{"formula": "pristine W(110)", "case": "reaction C8H17S* → C8H17* + S* at a full inhibitor layer of 1-octanethiol (bound by OctSH → C8H17S* + ½ H2; 6.1 per nm²), 1.48 nm² of surface per supercell", "xc": "optB88-vdW//r2SCAN+rVV10", "remark": "r2SCAN+rVV10 missed its lab check on layers' densities and losses; the products may lie far above their lowest places", "heat of reaction at the DFT energy level (ΔE), to adsorbed products [eV]": 0.24}
{"formula": "pristine Cu(111)", "case": "reaction [C6H5N]H* + Ta(NMe2)5 → [C6H5N]Ta(NMe2)4* + HNMe2 (Ta(NMe2)5 = pentakis(dimethylamido)tantalum) at a full inhibitor layer of aniline (bound by aniline → C6H6N* + ½ H2; 5.4 per nm²), 1.48 nm² slab cell, gas phase at 10 Pa", "xc": "transition-state theory on r2SCAN+rVV10", "remark": "not checked against measurements; a lower path may exist; an inhibitor lifts off the surface, over an unknown barrier; from a constrained structure, not a true saddle; includes a rearrangement of the surface; its electronic state is in doubt; the final products' energy is unknown; with estimated vibrations", "log10 of the site-normalized net reaction rate in s⁻¹ at 150 °C, with competing channels neglected": -89.1, "log10 of the site-normalized net reaction rate in s⁻¹ at 250 °C, with competing channels neglected": -72.4, "log10 of the site-normalized net reaction rate in s⁻¹ at 350 °C, with competing channels neglected": -61.1}
{"formula": "hydroxylated wurtzite ZnO(0001), with 5.6 bridging OH per nm²", "case": "reaction Ru(dmbd)(CO)3 → Ru(dmbd)(CO)2* + CO (Ru(dmbd)(CO)3 = tricarbonyl(2,3-dimethylbutadiene)ruthenium), 1.08 nm² cell, gas at 10 Pa", "xc": "transition-state theory on r2SCAN+rVV10", "remark": "this method missed its lab check on sticking probabilities; a lower, reacted state exists; the polar slab has an unscreened field", "activation energy for reaction out of the adsorbed state from the Arrhenius equation at 250 °C [eV]": 1.31, "base-10 logarithm of the Arrhenius A factor for reaction from the adsorbed precursor state in s⁻¹ at 250 °C": 12.2, "log10 of the forward rate constant from the adsorbed state (s⁻¹) at 250 °C": -0.4, "decadic logarithm of the reverse reaction rate constant, k in s⁻¹, at 250 °C": 8.3, "log10 of the reaction probability at 250 °C": -11.2}
{"formula": "pristine Ru(0001)", "case": "reaction Hf(NMe2)4 → Hf(NMe2)3* + NMe2* (Hf(NMe2)4 = tetrakis(dimethylamido)hafnium) at a full inhibitor layer of 1,2-ethanedithiol (bound by ethanedithiol → C2H5S2* + ½ H2; 3.2 per nm²), less one molecule per cell,, 1.57 nm² of surface per supercell", "xc": "rev-vdW-DF2//r2SCAN+rVV10", "remark": "not checked against measurements; the inhibitors move aside, over an unknown barrier", "reaction energy to the adsorbed products, relative to the separated reactants [eV]": -0.19}
{"formula": "amorphous Al2O3 with 7.2 OH per nm², carrying the product of O-H* + MoCp2H2 → O-MoH2(C5H5)* + CpH", "case": "reaction MoH2(C5H5)* + H2 → MoH3* + CpH, 1.11 nm² slab cell, gas phase at 10 Pa", "xc": "transition-state theory on HSE06-D3(BJ)//r2SCAN+rVV10", "remark": "not checked against measurements; one patch of a glass that a learned potential made; the slab has a lower form", "Ea,des of the gaseous product at 250 °C (Arrhenius) [eV]": 2.32, "log10 of the desorption rate constant of the gaseous product in s⁻¹ at 250 °C": -3.7}
{"formula": "OH-terminated wz-CoO(0001), 5.7 bridge-bonded OH per nm², a model for cobalt's native oxide", "case": "reaction Mo(C6H6)2 → Mo(C6H6)* + C6H6, 1.40 nm² of surface per supercell", "xc": "r2SCAN+rVV10", "remark": "not checked against measurements", "E_des of the gaseous product [eV]": 0.02}
{"formula": "pristine Ir(111)", "case": "full inhibitor layer of butanethiol (bound by BuSH → C4H9S* + ½ H2), grafting density 5.7 molecules/nm², 1.59 nm² simulation cell", "xc": "RPBE//r2SCAN+rVV10", "remark": "r2SCAN+rVV10 missed its lab check on layers' densities and losses", "reaction energy per molecule, averaged over the layer [eV]": -0.18}
{"formula": "α-cristobalite SiO2(101) with 4.9 single silanols per nm²", "case": "reaction O-H* + MoCl5 → O-MoCl4* + HCl at a full inhibitor layer of (dimethylamino)trimethylsilane (bound by SiMe3(NMe2) + H* → SiC3H9* + C2H7N; 2.5 per nm²), less one molecule per cell,, 1.63 nm² cell, gas at 10 Pa", "xc": "transition-state theory on r2SCAN+rVV10", "remark": "not checked against measurements; an unconfirmed saddle; with estimated vibrations", "activation energy for reaction out of the adsorbed state from the Arrhenius equation at 400 °C [eV]": 0.38, "base-10 logarithm of the Arrhenius A factor for reaction from the adsorbed precursor state in s⁻¹ at 400 °C": 10.7, "log10 of the forward rate constant from the adsorbed state (s⁻¹) at 400 °C": 7.9, "decadic logarithm of the reverse reaction rate constant, k in s⁻¹, at 400 °C": 10.4, "log10 of the reaction probability at 400 °C": -4.0}
{"formula": "clean c-TaN(100), distorted", "case": "reaction Hf(NEtMe)4 → Hf(NEtMe)3* + NEtMe* (Hf(NEtMe)4 = tetrakis(ethylmethylamido)hafnium), 1.54 nm² of surface per supercell", "xc": "optB88-vdW//r2SCAN+rVV10", "remark": "r2SCAN+rVV10 missed its lab check on barriers; a structure isn't fully relaxed; an approximate top, which may be no true saddle; its electronic state is in doubt; the ideal slab's distortion is peculiar to this cell", "activation barrier from the adsorbed state [eV]": 0.49, "ETS relative to the separated reactants [eV]": -2.94}
{"formula": "Si0.5Ge0.5(100)-(2×1):Cl (1 Cl per dimer atom)", "case": "reaction Cl* + SiH3Cl → H* + SiH2Cl2, 1.22 nm² slab cell, gas phase at 10 Pa", "xc": "transition-state theory on rev-vdW-DF2//r2SCAN+rVV10", "remark": "this method missed its lab check on sticking probabilities; one random arrangement of the alloy", "log10 of the site-normalized net reaction rate in s⁻¹ at 150 °C, with competing channels neglected": -13.9, "log10 of the site-normalized net reaction rate in s⁻¹ at 250 °C, with competing channels neglected": -11.2, "log10 of the site-normalized net reaction rate in s⁻¹ at 350 °C, with competing channels neglected": -9.3, "log10 of the site-normalized net reaction rate in s⁻¹ at 450 °C, with competing channels neglected": -7.9}
{"formula": "monoclinic HfO2(-111) hydroxylated to 2.3 OH/nm² at terminal sites and 2.3 OH/nm² at bridging sites", "case": "bis(cyclopentadienyl)ruthenium adsorbed, 1.31 nm² slab cell, gas phase at 10 Pa", "xc": "transition-state theory on optB88-vdW//r2SCAN+rVV10", "remark": "not checked against measurements; the reference surface relaxed to a lower form", "log10 of the equilibrium fractional coverage by the intact molecule at 250 °C, ignoring reactions": -5.2}
{"formula": "β-Si3N4(0001) functionalized with Si-H (6.0 nm⁻²) and NH (6.0 nm⁻²)", "case": "tricarbonyl(2,3-dimethylbutadiene)ruthenium adsorbed, 1.50 nm² of surface per supercell", "xc": "transition-state theory on optB88-vdW//r2SCAN+rVV10", "remark": "not checked against measurements", "log10 of the molecular desorption rate constant in s⁻¹ at 150 °C": 10.3, "log10 of the molecular desorption rate constant in s⁻¹ at 250 °C": 11.8, "log10 of the molecular desorption rate constant in s⁻¹ at 350 °C": 12.8}
{"formula": "amorphous MoO3 with 4.1 OH per nm² (a model of molybdenum's native oxide), carrying the product of MoOCl4 → MoOCl3* + Cl*", "case": "reaction MoOCl3* + H2 → MoHCl3(OH)*, 1.46 nm² slab cell, gas phase at 10 Pa", "xc": "transition-state theory on optB88-vdW//r2SCAN+rVV10", "remark": "not checked against measurements; one patch of a glass that a learned potential made; the precursor's own reaction is doubtful; with estimated vibrations", "log10 of the forward rate constant from the adsorbed state (s⁻¹) at 250 °C": -12.9}
{"formula": "clean TiN(100)", "case": "reaction Ru(EtCp)(NC4H4) → Ru(EtCp)* + NC4H4* (Ru(EtCp)(NC4H4) = (ethylcyclopentadienyl)(pyrrolyl)ruthenium) at a full inhibitor layer of acetic acid (bound by AcOH → C2H3O2* + ½ H2; 5.6 per nm²), 1.78 nm² slab cell, gas phase at 10 Pa", "xc": "transition-state theory on optB88-vdW//r2SCAN+rVV10", "remark": "not checked against measurements; a surface atom is drawn up, over an unknown barrier; from a constrained structure, not a true saddle; its electronic state is in doubt; the inhibitors move aside, over an unknown barrier; with estimated vibrations", "log10 of the forward rate constant from the adsorbed state (s⁻¹) at 250 °C": -43.0}
{"formula": "disordered RuO2/Ru(0001) with 3.8 OH nm⁻², a stand-in for ruthenium's native oxide", "case": "tetrakis(dimethylamido)hafnium adsorbed on a full inhibitor layer of 3-hexyne (bound by hexyne → C6H10*; 0.6 per nm²), 1.57 nm² slab cell, gas phase at 10 Pa", "xc": "transition-state theory on r2SCAN+rVV10", "remark": "not checked against measurements; one patch of a glass that a learned potential made; with estimated vibrations", "log10 of the equilibrium fractional coverage by the intact molecule at 250 °C, ignoring reactions": 0.0}
{"formula": "pristine Mo(110)", "case": "reaction Si(OH)(OtBu)3 → Si(OtBu)3* + OH* (Si(OH)(OtBu)3 = tris(tert-butoxy)(hydroxy)silane) at a full inhibitor layer of butanethiol (bound by BuSH → C4H9S* + ½ H2; 5.9 per nm²), less one molecule per cell,, 1.54 nm² slab cell, gas phase at 10 Pa", "xc": "transition-state theory on r2SCAN+rVV10", "remark": "not checked against measurements; a structure isn't fully relaxed; a surface atom is drawn up, over an unknown barrier; from a constrained structure, not a true saddle; the final products' energy is unknown; with estimated vibrations", "log10 of the site-normalized net reaction rate in s⁻¹ at 150 °C, with competing channels neglected": -85.1, "log10 of the site-normalized net reaction rate in s⁻¹ at 250 °C, with competing channels neglected": -69.5, "log10 of the site-normalized net reaction rate in s⁻¹ at 350 °C, with competing channels neglected": -58.9}